DFT results

Crystal, Space group, Method, Magnetic moment per atom [μ_B/atom]
hexagonal Al₃BC, "P6₃mc, #186", r²SCAN, 0.0
orthorhombic GaBiSe₃, "Ama2, #40", vdW-DF3-opt2, 0.0
tetragonal PtMg₇Ag₁₆Si₈Se₃₂, "P4̄2m, #111", HSEsol, 0.0
rhombohedral Ti₆BiS₁₃F, "R3, #146", HSE06+D3, 0.0